Cs2PbCdCl6 (P4/mmm) by DFT (PBEsol) => formation energy -1.5 eV/atom
Sn2GeSSe5, Bi substituting for Sn (next to 2 S and 4 Se) in a sheet, 1 in 6 by r2SCAN meta-GGA (remark: doubtful) => work function 6.2 eV
half-Heusler ScPtSb, neutral antisite Pt on the Sc sublattice, 24-atom supercell, elemental reference states by SevenNet-0 (machine-learned potential) => formation energy 3.2 eV
Bi₂Te₂Se, neutral antisite Bi on the Te sublattice in a sheet, in-plane strain ε_xx = ε_yy = -1%, 35 atoms per cell, elemental reference states by DFT (PBEsol) => formation energy 1.3 eV
NaLiTa₂O₆ (No. 146) by r2SCAN meta-GGA => mean electron effective mass 0.97 m_e
SbSe3 (P4/mmm) by PET-OMAD-S (machine-learned potential) => volume 23 Å³/atom
HfSn₂S₆ (No. 12), 2D form, 2L by PBE+D3(BJ) => mean electron effective mass 0.61 m_e
Ga2S3 (R-3), (11-20) surface, 6.2 Å film by RPBE+D3 (remark: doubtful: the cells may differ in a second way, such as a distortion that only some of them made, so their differences needn't come from the stated change) => ionization energy 6.4 eV